First-principles data

calcium scandium nickel silicide CaScNi$_{2}$Si$_{4}$ (space group Amm2) by r2SCAN meta-GGA -> mean Bader charge (Ca) 1.35 e, mean Bader charge (Sc) 1.62 e, mean Bader charge (Ni) -1.03 e, mean Bader charge (Si) -0.23 e
RhBa$_{4}$NBr$_{2}$ (space group P2/m) by HSE06 hybrid DFT -> theoretical least direct gap 1.26 eV, theoretical band gap with spin-orbit coupling 0.69 eV
Sc4PdGa (space group Cm) by r2SCAN meta-GGA -> mean Bader basin volume (Sc) 16.5 Å³, mean Bader basin volume (Pd) 31.1 Å³, mean Bader basin volume (Ga) 29.9 Å³
lithium protactinium titanium oxide Li$_{3}$PaTi$_{4}$O$_{12}$ (space group Im-3) by r2SCAN meta-GGA -> distance to the next valence band 0.00 eV
intermetallic Ag$_{4}$Al$_{7}$ (space group Cm) by r2SCAN meta-GGA -> interband ε2 (0.5 eV) 153, interband ε2 (0.75 eV) 99, interband ε2 (1 eV) 59, interband ε2 (1.25 eV) 39, interband ε2 (1.5 eV) 30, interband ε2 (2 eV) 21
NbO$_{5}$As (space group Pna2$_{1}$) by r2SCAN meta-GGA -> elastic constant (C44) 67.7 GPa, elastic constant (C55) 30.0 GPa, elastic constant (C66) 21.5 GPa
intermetallic Ti$_{6}$MnAl$_{2}$ (space group P-62m) by r2SCAN meta-GGA -> nearest neighbours (Ti–Mn) 2.49 Å, nearest neighbours (Ti–Al) 2.80 Å
iron nickel platinum nitride FeNi$_{2}$PtN (space group P4/mmm) by r2SCAN meta-GGA -> magnetic moment 0.86 μB per atom